First-principles data

| Compound | Case | Method | Remark | Result |
|---|---|---|---|---|
| the reaction CH* → C* + H* on Ru(0001) | - | r2SCAN+rVV10//rev-vdW-DF2 | not checked against measurements | ΔE_r (each adsorbed species calculated separately) -0.04 eV |
| the reaction SiHBr3* → SiBr3* + H* on W(110) | - | optB88-vdW//rev-vdW-DF2 | not checked against measurements | ΔE_r (each adsorbed species calculated separately) -2.08 eV |
| Ir(acac)(CO)* → Ir(CO)* + acac* on Ir(111) | acac: acetylacetonate | optB88-vdW//rev-vdW-DF2 | this method puts whole depositions too far uphill | ΔE_r (each adsorbed species calculated separately) 0.47 eV |
| the reaction CH3CHCH2* → CH3CHCH* + H* on Mo(110) | - | rev-vdW-DF2 | not checked against measurements | ΔE_r (each adsorbed species calculated separately) -0.51 eV |
| SiO₂(101) surface (α-cristobalite) bearing 4.9 OH/nm² as single silanols | reaction O-SiH(NMe2)2* → O-SiH(NMeCH2)* + HNMe2 (hydrogen transfer between ligands; following O-H* + SiH(NMe2)3 → O-SiH(NMe2)2* + HNMe2; the grafted Si is bonded to one O of the surface), 1.63 nm² simulation cell | rev-vdW-DF2//r2SCAN+rVV10 | not checked against measurements; other bonds change too | E_rxn to fully separated products 2.48 eV; E_rxn, adsorbed final state, no desorption 1.35 eV; desorption energy of the gaseous product 1.13 eV |
| otherwise hydrogen-terminated Si(001) 2x1 surface | reaction Cl* + H* → HCl(g) (recombinative desorption; both atoms leave one Ge atom) with both atoms from the first of two neighbouring top atoms that aren't dimerised (GeH-Cl and GeH-H), 2.36 nm² simulation cell | ωB97M-V//r2SCAN+rVV10 | not checked against measurements | E_rxn to fully separated products 1.60 eV; E_rxn, adsorbed final state, no desorption 1.39 eV; desorption energy of the gaseous product 0.20 eV |
| MoO₂I(ads) → MoOI(ads) + O(ads) on hexagonal MoSi₂(10-11) (Si termination) | - | RPBE//rev-vdW-DF2 | this method puts whole depositions too far uphill | ΔE_r (each adsorbed species calculated separately) -0.03 eV |
| the reaction CH2CHCHCH2* + O* → CH2CHCCH2* + OH* on Rh(111) | - | rev-vdW-DF2 | not checked against measurements | ΔE_r (each adsorbed species calculated separately) 0.25 eV |